Simulation summary

Formula; Symmetry; Functional; Result
PtCuSb4; P21/c; DFT-r2SCAN; "mean net atomic charge of Pt from Bader analysis -0.90 e; mean net atomic charge of Cu from Bader analysis -0.11 e; mean net atomic charge of Sb from Bader analysis 0.25 e"
Y8CoAu2; C2/m; DFT-r2SCAN; "mean net atomic charge of Y from Bader analysis 1.15 e; mean net atomic charge of Co from Bader analysis -3.12 e; mean net atomic charge of Au from Bader analysis -3.04 e"
Ca3PdAg; P2_1/c; DFT-r2SCAN; "mean net atomic charge of Ca from Bader analysis 1.28 e; mean net atomic charge of Pd from Bader analysis -2.05 e; mean net atomic charge of Ag from Bader analysis -1.77 e"
Sr2CaWO6; Pmmn; DFT-r2SCAN; "mean net atomic charge of Sr from Bader analysis 1.66 e; mean net atomic charge of Ca from Bader analysis 1.56 e; mean net atomic charge of W from Bader analysis 3.16 e; mean net atomic charge of O from Bader analysis -1.34 e"
RbFeHfS3; P-1; DFT-r2SCAN; "mean net atomic charge of Rb from Bader analysis 0.83 e; mean net atomic charge of Fe from Bader analysis 0.68 e; mean net atomic charge of Hf from Bader analysis 2.13 e; mean net atomic charge of S from Bader analysis -1.21 e"
K2SrSnCl6; R3; r2SCAN+rVV10; "mean net atomic charge of K from Bader analysis 0.87 e; mean net atomic charge of Sr from Bader analysis 1.62 e; mean net atomic charge of Sn from Bader analysis 1.37 e; mean net atomic charge of Cl from Bader analysis -0.79 e"
BaSb2O4; C2/m; r2SCAN+rVV10; "mean net atomic charge of Ba from Bader analysis 1.62 e; mean net atomic charge of Sb from Bader analysis 1.86 e; mean net atomic charge of O from Bader analysis -1.33 e"
Y2SnTe; R-3m; r2SCAN+rVV10; "mean net atomic charge of Y from Bader analysis 1.69 e; mean net atomic charge of Sn from Bader analysis -1.95 e; mean net atomic charge of Te from Bader analysis -1.43 e"